Calculated properties

aluminum arsenide in F-43m, cubic, relaxed [111] tensile loading at a fixed hydrostatic pressure of −2 GPa, stress and strain measured from equilibrium at that pressure by PBEsol (remark: not checked against measurements) → ideal tensile strength (first maximum of the true stress) 12.2 GPa, engineering tensile strain at peak stress 16.2 %
rutile-structured SnO2(110) after surface fluorination to 9.3 F/nm², ligand transfer F* + Hhfac → hfac* + HF, which hands hfac to a top Sn atom (originally bonded to 5 O and 1 F), 1.29 nm² surface cell by r²SCAN+rVV10 (remark: sensitive to the slab's thickness) → interatomic O-Sn distance in the activated complex (bond made by the reaction) 2.05 Å, interatomic H-F distance in the activated complex (bond made by the reaction) 1.03 Å, interatomic H-O distance in the activated complex (bond cleaved by the reaction) 1.34 Å, interatomic F-Sn distance in the activated complex (bond cleaved by the reaction) 2.64 Å, minimum possible magnitude of the TS imaginary frequency 97 cm-1
protolytic elimination of HBr from SiBr(NH2)3 + NH3 to form Si(NH2)4 in the gas phase by r²SCAN-D4//ωB97X-D3(BJ) (remark: the same calculation in ωB97M-V missed its lab check on activation energies) → ΔH_TS (298 K, singlet, step 1 of 2, vs. separated reactants) 45.3 kJ/mol
oxidation of the Si–Ge bond in the SiGe cluster model SiF3-Ge(SiH3)3 by HO2⁻ in water, with 3 more explicit water molecules and 1 mol dm⁻³ etchant, oxidation in more than one step, not the most favourable route found by LC-ωPBE-D3(BJ)/SMD//B3LYP-D4 (remark: this method missed its lab check; ωB97M-V's barriers for Ge and SiGe are far above those from measured etch rates) → maximum Gibbs energy rise from the reactants or any minimum to a later transition state at 25 °C 59.3 kJ/mol
titanium disilicide in Fddd, orthorhombic, freestanding 0.87 nm (111) film, a < b < c setting, 14 atomic layers, Si-terminated on both faces with the cut 0.28 Å above the next Si layer, ordered H adlayer of 4.4 atoms/nm² on the top face by PBEsol on rescaled r²SCAN geometries → N(E_F) per atom of the conductor 0.417 states/(eV atom)
polar orthorhombic ZrO2 (space group Pca2₁), in-plane lattice fixed to the polar phase's (101) plane at +1% biaxial strain, most stable orientation of this phase by r²SCAN+rVV10 → cell volume normalized per cation site 34.30 Å³, average in-plane normal stress, (σ_1 + σ_2)/2, tension positive 3.5 GPa
Hf adatom at a close-packed Ni(100) step by transition-state theory on r²SCAN+rVV10 with RPBE's prefactor (remark: this method missed its lab check on barriers; the adatom is metastable, as it's lower once it enters or rearranges the surface) → terrace hopping rate per path at 25 °C 55 s⁻¹, terrace hopping rate per path at 100 °C 7100 s⁻¹, terrace hopping rate per path at 250 °C 1.8e+06 s⁻¹, terrace hopping rate per path at 400 °C 3.9e+07 s⁻¹
hydroxylated β-Ga2O3(010), with 5.8 terminal OH and 5.8 bridging OH per nm², reaction O-H* + Ga(NMe2)3 → O-Ga(NMe2)2* + HNMe2 (first ligand exchange), 1.37 nm² cell by r²SCAN+rVV10 (remark: not checked against measurements) → adsorption energy before reaction (negative if bound) -1.96 eV, reaction energy at the most stable site found, from separated reactants to separated products -2.16 eV
product complex of the gas-phase protolysis RuOF4 + HN(CH3)2 → RuO(N(CH3)2)F3 + HF, spin singlet by ωB97X-D3(BJ) → separation of the hydrogen and fluorine atoms between which the reaction forms a bond 0.94 Å, Mayer bond index of the H-F bond that the reaction creates 0.92
gaseous Mo(C4H6)(CO), name: (butadiene)(carbonyl)molybdenum by binary-encounter-Bethe (BEB) theory on G0W0 levels//ωB97X-D3(BJ) (remark: not checked against measurements) → total EI cross section (50 eV) 20.8 Å², total EI cross section (70 eV) 21.6 Å², total EI cross section (100 eV) 20.9 Å², total EI cross section (200 eV) 16.4 Å², total EI cross section (500 eV) 9.62 Å², total EI cross section (1000 eV) 5.83 Å²
Os2Al3 in I4/mmm, tetragonal, freestanding 1.32 nm (110) film, thickness of 6 atomic planes by r2SCAN → electronic density of states at the Fermi energy, N(E_F) 0.627 states/(eV atom)
β-Si3N4(0001) terminated with 6.0 OH and 6.0 NH per nm², at an adsorbed HF coverage of 1.3 per nm², 1.50 nm² surface cell by r²SCAN+rVV10 (remark: a rebuilt layer, which a real surface needn't reach; the starting surface has a lower form) → n_bb,broken per simulation cell 11